Computed values

* Hf1 S4 Sr2 (Pbam): a learned potential, quasi-harmonic to first order, on a structure that the potential relaxed and DFT didn't αc (300 K, MLIP) 12.9 ppm/°C
* Ni1 O5 Rh1 Sc1 (Cc): r2SCAN+U maximum local magnetic moment 1.53 μ_B, net magnetization 0.00 T
* Mg1 O6 Os2 (Pnn2), (100) surface plane: r²SCAN surface energy σ 1.14 J m-2
* Be1 Ca1 Si1 (P4/nmm): r²SCAN volumetric mass density 2.35 g cm⁻³, E_hull (compound itself excluded from the hull) 78 meV atom⁻¹, cohesive energy of the solid 3.86 eV atom⁻¹, electronic density of states at the Fermi level N(EF) 0.09 per eV per atom
* Ca2 Ga1 N3 Sn1 (C2/m): r²SCAN calculated direct gap Eg^dir 1.88 eV
* Ga1 S2 (P-4m2): r2SCAN+rVV10 volumetric mass density 3.00 g cm⁻³, E_hull (compound itself excluded from the hull) 273 meV atom⁻¹, cohesive energy of the solid 3.47 eV atom⁻¹
* Cs2 F6 K1 Sc1 (Fm-3m): HSE06 calculated bandgap 9.17 eV
* Cs5 In1 Te4 (I222): r2SCAN+rVV10 formation enthalpy -1.13 eV atom⁻¹
* As1 K1 O5 Tc1 (C2/c): r²SCAN calculated bandgap 1.06 eV
* Cu2Ga5O2N (Cc): r²SCAN average volume per atom 13.7 Å³/atom
* Co1 Fe1 Se3 (C2/c): r2SCAN+rVV10 average volume per atom 19.1 Å³/atom
* Ho4Ga2AlSi2 (C2/m): r²SCAN average volume per atom 21.3 Å³/atom